Calculations on the third intermediate in the aqueous cleavage of the Si-O bond of Si(OH)F2-OSiH3 (a cluster model of SiO2) by water (helped by H2PO4⁻) (3 further explicit waters, etchant at 1 mol/L, associative path; at this point: adduct) with ωB97M-V/SMD//B3LYP-D4 yield a Si-O Wiberg bond order (bond to the leaving group) of 0.33, a charge of the central Si in Knizia's intrinsic atomic orbital scheme of 1.97 e and a charge of the departing O atom in the intrinsic atomic orbital basis of -0.86 e.

Calculations on the second intermediate in the aqueous cleavage of the Si-O bond of SiH(OSiH3)2-OSiH3 (a cluster model of hydrogen silsesquioxane) by HF (3 further explicit waters, etchant at 1 mol/L, associative path; at this point: adduct) with ωB97M-V/SMD//B3LYP-D4 yield a Si-O Wiberg bond order (bond to the leaving group) of 0.35, a charge of the central Si in Knizia's intrinsic atomic orbital scheme of 1.68 e, a charge of the departing O atom in the intrinsic atomic orbital basis of -0.85 e and a WBI of the newly formed Si–F bond of 0.51.

Calculations on the second transition state in the aqueous cleavage of the Si-O bond of SiF3-OB(OH)2 (a cluster model of borosilicate glass) by OH⁻ (3 further explicit waters, etchant at 1 mol/L, associative path; at this point: Si-O forms) with ωB97M-V/SMD//B3LYP-D4 yield a Si-O Wiberg bond order (bond to the leaving group) of 0.62, a charge of the central Si in Knizia's intrinsic atomic orbital scheme of 2.00 e, a charge of the departing O atom in the intrinsic atomic orbital basis of -0.89 e and a bond order (Wiberg) of the nascent Si–O bond of 0.05.

With ωB97M-V/SMD//B3LYP-D4, we obtain for Si(CH2Cl)(OH)2-OSiH3 in an aqueous medium (before any attack on the bond shown by the dash) a Si-O Wiberg bond order (bond to the leaving group) of 0.73, a charge of the central Si in Knizia's intrinsic atomic orbital scheme of 1.87 e, a charge of the departing O atom in the intrinsic atomic orbital basis of -1.02 e, a HOMO eigenvalue of -10.372 eV and a LUMO level (possibly a diffuse orbital) of 0.676 eV.